Relaxed structures from a DFT study of RuCl4 adsorbed on Ru/Si-terminated CsCl-type RuSi(110) precovered with 7.2 CH3 per nm²

They can include metastable forms and reference structures, such as a clean host or a free molecule. Learned potentials proposed many of the starting structures, and made any amorphous part.

A slab (C7Cl4H21Ru33Si32), relaxed in rev-vdW-DF2 with the first 32 atoms held:
97
Lattice="10.1525 0 0 -3.3842 9.5719 0 0 0 27.5" pbc="T T F"
Ru 0.846 1.196 6
Si 3.384 1.196 6
Ru 5.922 1.196 6
Si 8.46 1.196 6
Si 0 3.59 6
Ru 2.538 3.59 6
Si 5.076 3.59 6
Ru 7.614 3.59 6
Ru -0.846 5.982 6
Si 1.692 5.982 6
Ru 4.23 5.982 6
Si 6.768 5.982 6
Si -1.692 8.375 6
Ru 0.846 8.375 6
Si 3.384 8.375 6
Ru 5.922 8.375 6
Si 0 0 8.072
Ru 2.538 0 8.072
Si 5.076 0 8.072
Ru 7.614 0 8.072
Ru -0.846 2.393 8.072
Si 1.692 2.393 8.072
Ru 4.23 2.393 8.072
Si 6.768 2.393 8.072
Si -1.692 4.786 8.072
Ru 0.846 4.786 8.072
Si 3.384 4.786 8.072
Ru 5.922 4.786 8.072
Ru -2.538 7.179 8.072
Si 0 7.179 8.072
Ru 2.538 7.179 8.072
Si 5.076 7.179 8.072
Ru 5.917 1.228 10.017
Ru 2.524 3.595 10.014
Ru 4.23 6.053 10.042
Ru 0.84 8.341 10.032
Ru 0.858 1.141 10.074
Si 8.504 1.219 10.134
Ru 7.66 3.605 10.083
Ru -0.813 5.956 10.117
Si 3.386 1.186 10.208
Si 0.084 3.581 10.245
Si 4.986 3.579 10.15
Si 1.757 5.969 10.242
Si 6.731 5.976 10.187
Si -1.681 8.329 10.211
Si 3.355 8.418 10.213
Ru 5.952 8.366 10.188
Ru 5.765 4.725 12.047
Ru 7.559 0.174 12.051
Ru 4.121 2.373 12.123
Si 6.681 2.405 12.101
Si 0.156 0.022 12.185
Ru -0.847 2.455 12.159
Si 8.468 4.747 12.151
Ru 1.018 4.8 12.224
Ru 7.632 7.009 12.17
Si 0.035 7.184 12.158
Ru 2.553 7.341 12.245
Ru -0.808 9.46 12.209
Si 5.004 7.156 12.327
Si 5.161 0.156 12.864
Si 1.723 2.434 12.936
Si 3.408 4.798 12.97
C 9.265 0.648 13.71
H 8.212 0.267 13.928
H 9.195 1.752 14.017
C 5.96 7.196 14.002
H 7.096 7.092 14.071
Cl 6.408 3.85 14.322
C -0.929 8.936 14.347
C 2.803 7.614 14.405
Ru -1.569 4.62 14.478
H 9.835 0.28 14.58
Cl 0.554 5.446 14.575
H 5.671 6.301 14.561
H 5.755 8.074 14.621
C 5.197 0.839 14.665
H 4.613 1.773 14.722
H -0.339 8.063 14.653
H 3.42 8.476 14.683
H -1.958 8.732 14.664
C 1.654 2.298 14.837
H 3.27 6.734 14.837
H 2.817 0.237 14.884
C 3.615 4.612 14.879
H 1.815 7.723 14.865
H 6.221 1.089 14.973
H 3.955 3.596 15.099
H 1.024 1.468 15.168
H 2.652 2.126 15.254
H 1.243 3.208 15.279
H 4.379 5.273 15.302
H 4.761 0.139 15.388
H 2.682 4.778 15.426
Cl 8.849 2.897 16.027
Cl 7.976 6.062 16.192

A slab (C7Cl4H21Ru33Si32), relaxed in rev-vdW-DF2 with the first 32 atoms held:
97
Lattice="10.1525 0 0 -3.3842 9.5719 0 0 0 27.5" pbc="T T F"
Ru 0.846 1.196 6
Si 3.384 1.196 6
Ru 5.922 1.196 6
Si 8.46 1.196 6
Si 0 3.59 6
Ru 2.538 3.59 6
Si 5.076 3.59 6
Ru 7.614 3.59 6
Ru -0.846 5.982 6
Si 1.692 5.982 6
Ru 4.23 5.982 6
Si 6.768 5.982 6
Si -1.692 8.375 6
Ru 0.846 8.375 6
Si 3.384 8.375 6
Ru 5.922 8.375 6
Si 0 0 8.072
Ru 2.538 0 8.072
Si 5.076 0 8.072
Ru 7.614 0 8.072
Ru -0.846 2.393 8.072
Si 1.692 2.393 8.072
Ru 4.23 2.393 8.072
Si 6.768 2.393 8.072
Si -1.692 4.786 8.072
Ru 0.846 4.786 8.072
Si 3.384 4.786 8.072
Ru 5.922 4.786 8.072
Ru -2.538 7.179 8.072
Si 0 7.179 8.072
Ru 2.538 7.179 8.072
Si 5.076 7.179 8.072
Ru 0.838 1.173 9.983
Ru 2.546 3.586 10.017
Ru 4.226 5.998 10.048
Ru 5.946 8.305 10.049
Ru 5.888 1.19 10.071
Si 8.52 1.198 10.135
Ru -0.886 5.917 10.089
Ru 0.795 8.33 10.124
Si 3.276 1.186 10.216
Si 0.12 3.568 10.216
Ru 7.497 3.578 10.195
Si 1.736 5.942 10.247
Si 6.736 5.958 10.226
Si -1.736 8.345 10.233
Si 3.408 8.368 10.157
Si 4.959 3.6 10.251
Ru 7.774 0.018 12.026
Si 5.135 0.005 12.055
Ru -0.707 2.326 12.078
Si -1.528 4.676 12.118
Si 5.087 7.247 12.139
Ru 2.276 0.03 12.16
Ru 4.138 2.241 12.211
Si 6.564 2.451 12.179
Ru 0.972 4.81 12.21
Ru 5.686 4.809 12.227
Ru 2.605 7.286 12.199
Ru 7.643 7.038 12.255
Si 0.095 7.398 12.524
Si 1.661 2.437 13.042
Si 6.718 9.557 12.971
Si 3.306 4.706 13.123
C 7.527 1.804 13.685
H 7.571 0.683 13.878
H 8.566 2.215 13.891
H -0.825 9.298 14.139
C -0.111 8.417 14.164
C 4.508 1.673 14.317
C 2.926 7.724 14.335
Ru 8.205 4.96 14.406
H 5.266 0.901 14.503
Cl 0.341 5.342 14.536
H 0.834 8.791 14.545
H 6.998 2.143 14.593
Cl 6.015 4.479 14.555
Cl 7.404 7.028 14.642
H 2.813 8.784 14.59
H 3.933 7.436 14.658
H 3.585 1.333 14.782
H 4.855 2.572 14.821
C 1.466 2.329 14.939
H 2.187 7.145 14.896
H -0.582 7.776 14.912
C 6.331 9.558 14.875
C 3.344 4.841 15.043
H 5.54 8.826 15.094
H 9.356 0.971 15.193
H 0.46 2.644 15.241
H 1.617 1.3 15.286
H 3.979 5.673 15.359
H 2.171 2.953 15.484
H 3.753 3.94 15.511
H 2.351 5.005 15.466
H -2.961 9.325 15.514
Cl 8.504 3.677 16.316

A slab (C7Cl4H21Ru33Si32), relaxed in rev-vdW-DF2 with the first 32 atoms held:
97
Lattice="10.1525 0 0 -3.3842 9.5719 0 0 0 27.5" pbc="T T F"
Ru 0.846 1.196 6
Si 3.384 1.196 6
Ru 5.922 1.196 6
Si 8.46 1.196 6
Si 0 3.59 6
Ru 2.538 3.59 6
Si 5.076 3.59 6
Ru 7.614 3.59 6
Ru -0.846 5.982 6
Si 1.692 5.982 6
Ru 4.23 5.982 6
Si 6.768 5.982 6
Si -1.692 8.375 6
Ru 0.846 8.375 6
Si 3.384 8.375 6
Ru 5.922 8.375 6
Si 0 0 8.072
Ru 2.538 0 8.072
Si 5.076 0 8.072
Ru 7.614 0 8.072
Ru -0.846 2.393 8.072
Si 1.692 2.393 8.072
Ru 4.23 2.393 8.072
Si 6.768 2.393 8.072
Si -1.692 4.786 8.072
Ru 0.846 4.786 8.072
Si 3.384 4.786 8.072
Ru 5.922 4.786 8.072
Ru -2.538 7.179 8.072
Si 0 7.179 8.072
Ru 2.538 7.179 8.072
Si 5.076 7.179 8.072
Ru 0.879 1.182 10.042
Ru 2.535 3.577 10.04
Ru 5.911 1.215 10.111
Ru -0.899 5.992 10.129
Ru 4.234 6.013 10.063
Ru 5.937 8.333 10.053
Ru 0.822 8.37 10.065
Si 3.347 1.196 10.175
Si 8.552 1.225 10.197
Si 0.086 3.6 10.172
Si 5.011 3.643 10.242
Ru 7.584 3.574 10.177
Si 1.775 6.01 10.175
Si 6.74 5.972 10.228
Si -1.765 8.367 10.236
Si 3.431 8.432 10.172
Si 4.991 0.038 12.1
Ru 7.847 0.046 12.092
Ru -0.689 2.503 12.139
Si -1.599 4.732 12.131
Ru 1.03 4.912 12.091
Si 5.036 7.19 12.14
Ru 4.138 2.345 12.184
Ru 5.763 4.785 12.24
Si 0.032 7.214 12.176
Ru 2.587 7.401 12.186
Ru -0.912 9.473 12.206
Si 6.614 2.357 12.297
Ru 7.551 7.099 12.267
Si 1.727 2.342 12.393
Si 6.779 9.535 12.99
Si 3.389 4.942 13.052
H 7.614 0.536 13.981
C 7.172 1.578 13.962
C 0.855 2.704 14.114
C 4.112 2.056 14.338
H -0.242 2.828 14.252
C 2.735 7.963 14.325
C -0.635 9.114 14.349
Ru 8.201 5.114 14.387
Cl 0.206 5.954 14.351
H 7.899 2.201 14.489
H 1.262 3.637 14.511
H 4.447 1.061 14.622
H 6.288 1.475 14.601
Cl 6.093 4.361 14.606
H 0.417 8.936 14.585
H 2.443 8.989 14.573
Cl 7.134 7.057 14.652
H 3.764 7.831 14.681
H -1.189 8.251 14.698
H 1.127 1.872 14.77
H 3.117 2.199 14.76
H 4.784 2.774 14.789
C 9.788 0.117 14.9
H 2.414 0.427 14.892
H 2.083 7.292 14.887
C 3.282 5.027 14.965
H 9.383 1.097 15.159
H 5.628 8.955 15.164
H 2.276 5.294 15.301
H 3.972 5.8 15.325
H 3.555 4.093 15.462
H -2.884 9.505 15.548
Cl -1.359 3.882 16.264

A slab (C7Cl4H21Ru33Si32), relaxed in rev-vdW-DF2 with the first 32 atoms held:
97
Lattice="10.1525 0 0 -3.3842 9.5719 0 0 0 27.5" pbc="T T F"
Ru 0.846 1.196 6
Si 3.384 1.196 6
Ru 5.922 1.196 6
Si 8.46 1.196 6
Si 0 3.59 6
Ru 2.538 3.59 6
Si 5.076 3.59 6
Ru 7.614 3.59 6
Ru -0.846 5.982 6
Si 1.692 5.982 6
Ru 4.23 5.982 6
Si 6.768 5.982 6
Si -1.692 8.375 6
Ru 0.846 8.375 6
Si 3.384 8.375 6
Ru 5.922 8.375 6
Si 0 0 8.072
Ru 2.538 0 8.072
Si 5.076 0 8.072
Ru 7.614 0 8.072
Ru -0.846 2.393 8.072
Si 1.692 2.393 8.072
Ru 4.23 2.393 8.072
Si 6.768 2.393 8.072
Si -1.692 4.786 8.072
Ru 0.846 4.786 8.072
Si 3.384 4.786 8.072
Ru 5.922 4.786 8.072
Ru -2.538 7.179 8.072
Si 0 7.179 8.072
Ru 2.538 7.179 8.072
Si 5.076 7.179 8.072
Ru 4.222 5.939 10.038
Ru 5.931 8.382 10.015
Ru 0.898 1.182 10.053
Ru 5.896 1.218 10.088
Si 0.02 3.613 10.14
Ru 2.526 3.586 10.057
Ru 7.588 3.599 10.134
Ru 0.78 8.37 10.125
Si 3.364 1.17 10.169
Si 8.528 1.211 10.182
Si 5.077 3.61 10.179
Ru -0.887 5.959 10.235
Si 1.755 6.003 10.19
Si 3.489 8.399 10.17
Si 6.705 6.055 10.271
Si -1.767 8.384 10.299
Si 5.086 0.067 12.11
Ru 7.732 0.07 12.098
Si 1.7 2.3 12.11
Ru -0.678 2.422 12.066
Ru 4.143 2.398 12.14
Si 0.122 7.123 12.142
Ru 2.705 7.284 12.085
Ru 1.047 4.847 12.195
Ru 5.865 4.771 12.23
Si 3.426 4.861 12.215
Si 8.296 4.822 12.267
Ru 7.44 7.268 12.286
Ru -0.838 9.514 12.299
Si 6.654 2.403 12.38
Si 10.077 0.109 13.023
Si 5.057 7.279 13.048
H -0.665 3.027 13.942
C -1.036 4.103 13.88
H 7.445 0.502 14.021
C 7.028 1.555 14.067
C 2.156 4.904 14.108
C 3.836 2.49 14.284
H -0.239 4.691 14.347
H 3.234 4.812 14.33
Cl 2.052 8.308 14.318
C 5.979 4.541 14.391
Ru -0.141 7.515 14.419
H 6.107 1.426 14.645
H 2.789 2.38 14.588
H 1.699 4.055 14.634
H 8.282 4.128 14.597
H 1.872 5.846 14.572
Cl 2.643 0.039 14.688
H 4.391 1.664 14.73
H 7.765 2.105 14.656
H 4.197 3.413 14.713
H 6.075 3.507 14.717
Cl -2.314 6.974 14.667
H 6.811 5.107 14.798
C 9.964 0.468 14.921
H 5.078 4.953 14.853
C 4.795 7.323 14.955
H 8.932 0.651 15.23
H 0.392 1.371 15.161
H 3.95 6.683 15.24
H 4.533 8.339 15.271
H 5.663 7.012 15.542
H -3.188 9.222 15.538
Cl 0.324 6.391 16.396

A slab (C7Cl4H21Ru33Si32), relaxed in rev-vdW-DF2 with the first 32 atoms held:
97
Lattice="10.1525 0 0 -3.3842 9.5719 0 0 0 27.5" pbc="T T F"
Ru 0.846 1.196 6
Si 3.384 1.196 6
Ru 5.922 1.196 6
Si 8.46 1.196 6
Si 0 3.59 6
Ru 2.538 3.59 6
Si 5.076 3.59 6
Ru 7.614 3.59 6
Ru -0.846 5.982 6
Si 1.692 5.982 6
Ru 4.23 5.982 6
Si 6.768 5.982 6
Si -1.692 8.375 6
Ru 0.846 8.375 6
Si 3.384 8.375 6
Ru 5.922 8.375 6
Si 0 0 8.072
Ru 2.538 0 8.072
Si 5.076 0 8.072
Ru 7.614 0 8.072
Ru -0.846 2.393 8.072
Si 1.692 2.393 8.072
Ru 4.23 2.393 8.072
Si 6.768 2.393 8.072
Si -1.692 4.786 8.072
Ru 0.846 4.786 8.072
Si 3.384 4.786 8.072
Ru 5.922 4.786 8.072
Ru -2.538 7.179 8.072
Si 0 7.179 8.072
Ru 2.538 7.179 8.072
Si 5.076 7.179 8.072
Ru 2.523 3.595 10.018
Ru 4.24 6.036 10.039
Ru 0.826 1.168 10.051
Ru 5.886 1.201 10.051
Si 8.494 1.221 10.115
Ru 7.639 3.597 10.083
Ru -0.809 5.937 10.122
Ru 0.868 8.32 10.069
Ru 5.948 8.364 10.143
Si 3.348 1.19 10.176
Si 4.973 3.586 10.164
Si 6.727 5.966 10.175
Si -1.667 8.308 10.169
Si 3.377 8.394 10.186
Si 0.082 3.59 10.252
Si 1.747 5.956 10.272
Ru 7.595 0.157 12.035
Si 0.083 0.044 12.15
Ru 4.093 2.377 12.109
Si 6.728 2.419 12.075
Ru 5.772 4.714 12.069
Ru 7.615 7.03 12.121
Ru -0.901 9.535 12.072
Ru -0.868 2.461 12.163
Si -1.659 4.77 12.176
Ru 2.612 7.295 12.235
Ru 1.001 4.781 12.274
Si 5.045 7.148 12.337
Si 5.156 0.103 12.499
Si 0.095 7.247 12.466
Si 1.721 2.401 12.914
Si 3.413 4.827 13.039
C 9.254 0.659 13.728
H 8.21 0.289 13.984
H 9.18 1.769 14.016
C 6.037 7.216 14.015
H 4.396 2.039 14.096
H 7.166 7.203 14.069
H -0.949 9.049 14.092
C 4.866 1.013 14.19
C -0.445 8.041 14.159
Cl 6.331 3.842 14.322
C 2.821 7.613 14.403
Ru 8.52 4.47 14.517
H 9.872 0.311 14.569
H 5.802 6.308 14.575
H 5.766 8.09 14.614
H 5.82 1.213 14.698
Cl 0.563 5.074 14.665
H -1.158 7.415 14.709
H 2.764 8.665 14.7
C 1.676 2.041 14.798
H 3.764 7.234 14.797
H 0.442 8.188 14.785
H 4.175 0.493 14.86
H 2.01 7.063 14.892
H 1.651 0.96 14.997
C 3.615 4.737 14.953
H 2.573 2.431 15.289
H 0.807 2.491 15.293
H 3.942 3.736 15.253
H 4.387 5.421 15.322
H 2.697 4.963 15.499
Cl 8.694 2.724 16.065
Cl 7.953 5.908 16.255

A slab (C7Cl4H21Ru33Si32, net moment 0.2 μB), relaxed in rev-vdW-DF2 with the first 32 atoms held:
97
Lattice="10.1525 0 0 -3.3842 9.5719 0 0 0 27.5" pbc="T T F"
Ru 0.846 1.196 6
Si 3.384 1.196 6
Ru 5.922 1.196 6
Si 8.46 1.196 6
Si 0 3.59 6
Ru 2.538 3.59 6
Si 5.076 3.59 6
Ru 7.614 3.59 6
Ru -0.846 5.982 6
Si 1.692 5.982 6
Ru 4.23 5.982 6
Si 6.768 5.982 6
Si -1.692 8.375 6
Ru 0.846 8.375 6
Si 3.384 8.375 6
Ru 5.922 8.375 6
Si 0 0 8.072
Ru 2.538 0 8.072
Si 5.076 0 8.072
Ru 7.614 0 8.072
Ru -0.846 2.393 8.072
Si 1.692 2.393 8.072
Ru 4.23 2.393 8.072
Si 6.768 2.393 8.072
Si -1.692 4.786 8.072
Ru 0.846 4.786 8.072
Si 3.384 4.786 8.072
Ru 5.922 4.786 8.072
Ru -2.538 7.179 8.072
Si 0 7.179 8.072
Ru 2.538 7.179 8.072
Si 5.076 7.179 8.072
Ru 5.903 1.176 10.034
Ru 0.852 1.185 10.11
Ru 2.495 3.631 10.131
Ru 7.664 3.598 10.054
Ru -0.86 6.002 10.12
Ru 4.204 5.973 10.13
Ru 5.952 8.348 10.099
Ru 0.825 8.378 10.11
Si 3.386 1.207 10.197
Si 8.42 1.213 10.213
Si -0.016 3.586 10.235
Si 5.107 3.563 10.168
Si 6.76 5.943 10.227
Si 1.656 6 10.207
Si -1.694 8.358 10.242
Si 3.39 8.399 10.169
Ru 7.608 0.022 12.106
Ru 4.301 2.39 12.095
Ru 5.964 4.623 12.131
Ru 2.554 0.015 12.24
Si 5.096 0.097 12.192
Ru 9.328 2.325 12.236
Si 1.698 2.385 12.174
Si 8.387 4.672 12.239
Ru 0.797 4.832 12.235
Si -0.01 7.183 12.206
Si 5.08 7.151 12.158
Ru 2.576 7.295 12.186
Si -3.364 9.545 12.19
Si 3.252 4.907 12.293
Ru 7.561 7.132 12.264
Si 6.826 2.313 12.989
C 4.154 4.288 13.893
H 4.071 3.203 14.148
H 5.213 4.593 14.127
C 2.94 7.679 14.325
C 2.671 0.084 14.415
C -0.519 2.024 14.402
C 0.808 4.917 14.41
C 7.561 6.951 14.439
H 3.595 8.544 14.534
H 0.545 2.035 14.664
H 3.57 4.786 14.686
H 1.659 0.086 14.836
H 3.202 0.983 14.75
H 9.203 1.078 14.756
H 1.332 4.043 14.817
H -0.221 4.906 14.794
H 1.302 5.829 14.755
H 6.997 6.066 14.758
H 3.397 6.809 14.814
H -1.563 6.874 14.815
H 1.963 7.891 14.783
H -0.181 8.772 14.792
C 6.548 2.187 14.882
H -1.009 2.856 14.918
H 7.091 7.845 14.868
H 5.494 1.975 15.113
H 7.146 1.367 15.306
H 6.831 3.116 15.402
Cl 3.076 2.718 16.961
Cl 5.363 5.479 17.034
Cl 2.049 6.077 17.762
Ru 3.623 4.563 18.054
Cl 4.027 3.881 20.104

A slab (C7Cl4H21Ru33Si32), relaxed in rev-vdW-DF2 with the first 32 atoms held:
97
Lattice="10.1525 0 0 -3.3842 9.5719 0 0 0 27.5" pbc="T T F"
Ru 0.846 1.196 6
Si 3.384 1.196 6
Ru 5.922 1.196 6
Si 8.46 1.196 6
Si 0 3.59 6
Ru 2.538 3.59 6
Si 5.076 3.59 6
Ru 7.614 3.59 6
Ru -0.846 5.982 6
Si 1.692 5.982 6
Ru 4.23 5.982 6
Si 6.768 5.982 6
Si -1.692 8.375 6
Ru 0.846 8.375 6
Si 3.384 8.375 6
Ru 5.922 8.375 6
Si 0 0 8.072
Ru 2.538 0 8.072
Si 5.076 0 8.072
Ru 7.614 0 8.072
Ru -0.846 2.393 8.072
Si 1.692 2.393 8.072
Ru 4.23 2.393 8.072
Si 6.768 2.393 8.072
Si -1.692 4.786 8.072
Ru 0.846 4.786 8.072
Si 3.384 4.786 8.072
Ru 5.922 4.786 8.072
Ru -2.538 7.179 8.072
Si 0 7.179 8.072
Ru 2.538 7.179 8.072
Si 5.076 7.179 8.072
Ru 0.873 1.211 10.038
Ru 5.955 1.244 10.048
Ru 4.22 5.989 10.048
Ru 0.85 8.331 10.03
Ru 5.948 8.372 10.035
Si 8.453 1.135 10.131
Si 3.425 1.201 10.118
Si -0.001 3.588 10.135
Ru 2.491 3.591 10.052
Ru 7.58 3.65 10.094
Ru -0.867 6.005 10.122
Si 5.054 3.676 10.205
Si 1.741 5.968 10.239
Si -1.725 8.408 10.202
Si 6.729 6.053 10.257
Si 3.375 8.337 10.262
Ru 9.293 2.304 11.992
Ru 2.722 0.01 12.07
Si 1.649 2.376 12.125
Ru 4.259 2.394 12.061
Si 8.468 4.75 12.117
Ru 4.295 9.505 12.125
Si 6.658 2.42 12.242
Ru 0.798 4.704 12.169
Ru 5.938 4.913 12.209
Ru 2.479 7.114 12.241
Si 0.002 7.254 12.219
Ru -2.486 7.293 12.286
Si 0.023 0.078 12.741
Si 5.171 0.025 12.801
Si 3.524 4.854 12.891
Si 4.967 7.208 13.001
C 2.622 1.714 13.71
C 7.59 1.88 13.852
H 2.688 0.602 13.951
H 7.674 0.774 14.048
H 3.655 2.107 13.953
H 8.59 2.327 14.049
H 7.258 7.803 13.981
Ru -0.92 5.821 14.229
H 2.009 2.091 14.537
Cl 0.51 3.903 14.457
Cl 7.036 4.8 14.523
C 0.053 0.526 14.647
Cl 1.257 6.925 14.556
C -1.955 7.491 14.632
C 5.198 0.271 14.731
H 6.982 2.258 14.686
H -1.299 8.359 14.733
H 0.11 1.611 14.762
C 3.571 4.536 14.792
C 4.876 7.318 14.918
H 5.279 1.335 14.99
H 9.27 0.228 15.127
H 2.95 3.698 15.111
H 4.611 4.321 15.077
H 0.869 0.096 15.232
H 3.826 7.486 15.199
H 2.656 9.31 15.195
H 0.897 9.454 15.19
H 5.456 8.154 15.317
H 3.217 5.404 15.357
H 5.232 6.414 15.422
H -2.537 7.331 15.555
Cl -0.866 5.676 16.598

A slab (C7H21Ru32Si32), relaxed in rev-vdW-DF2 with the first 32 atoms held:
92
Lattice="10.1525 0 0 -3.3842 9.5719 0 0 0 27.5" pbc="T T F"
Ru 0.846 1.196 6
Si 3.384 1.196 6
Ru 5.922 1.196 6
Si 8.46 1.196 6
Si 0 3.59 6
Ru 2.538 3.59 6
Si 5.076 3.59 6
Ru 7.614 3.59 6
Ru -0.846 5.982 6
Si 1.692 5.982 6
Ru 4.23 5.982 6
Si 6.768 5.982 6
Si -1.692 8.375 6
Ru 0.846 8.375 6
Si 3.384 8.375 6
Ru 5.922 8.375 6
Si 0 0 8.072
Ru 2.538 0 8.072
Si 5.076 0 8.072
Ru 7.614 0 8.072
Ru -0.846 2.393 8.072
Si 1.692 2.393 8.072
Ru 4.23 2.393 8.072
Si 6.768 2.393 8.072
Si -1.692 4.786 8.072
Ru 0.846 4.786 8.072
Si 3.384 4.786 8.072
Ru 5.922 4.786 8.072
Ru -2.538 7.179 8.072
Si 0 7.179 8.072
Ru 2.538 7.179 8.072
Si 5.076 7.179 8.072
Ru 5.928 1.188 9.991
Ru 7.627 3.628 10.038
Ru 4.224 5.98 10.003
Ru 0.824 8.332 10.027
Ru 2.523 3.537 10.063
Ru -0.884 5.997 10.094
Ru 5.967 8.396 10.074
Ru 0.827 1.197 10.2
Si 3.426 1.177 10.168
Si 8.427 1.219 10.18
Si -0.013 3.607 10.165
Si 5.082 3.582 10.205
Si 1.725 5.977 10.158
Si 6.72 5.982 10.194
Si -1.681 8.358 10.206
Si 3.389 8.386 10.209
Ru 7.553 0.089 12.128
Ru 4.313 2.312 12.103
Ru 9.165 2.474 12.129
Ru 0.877 4.811 12.079
Ru 5.832 4.841 12.13
Ru 2.591 7.157 12.107
Ru -0.708 9.538 12.108
Si 1.628 2.465 12.221
Si 8.432 4.759 12.205
Ru 7.615 7.137 12.223
Si 0.06 7.229 12.175
Si 6.807 9.438 12.208
Si 3.38 4.791 12.702
Si 6.683 2.467 12.849
Si 5.089 7.2 12.838
Si 1.767 9.529 12.878
C 9.408 0.715 13.814
C 2.283 1.667 13.905
H 2.384 0.538 14.024
H 9.408 1.845 13.996
H 8.382 0.373 14.116
H 3.247 2.085 14.255
C -2.128 7.055 14.388
H -0.084 0.346 14.619
C 3.066 4.69 14.624
H -1.107 6.718 14.619
H 1.534 1.929 14.67
C 6.687 2.77 14.761
H 2.164 4.101 14.838
C 4.907 7.329 14.758
H -2.256 8.057 14.826
C 1.693 9.332 14.802
H 6.882 3.839 14.949
H 7.326 6.365 14.877
H 2.887 5.702 15.008
H 1.412 8.293 15.04
H 3.892 7.628 15.053
H 5.714 2.516 15.206
H 3.92 4.254 15.167
H 5.129 6.354 15.215
H 5.62 8.052 15.175
H 4.337 0.421 15.278
H 7.467 2.195 15.287
H 2.673 9.537 15.257
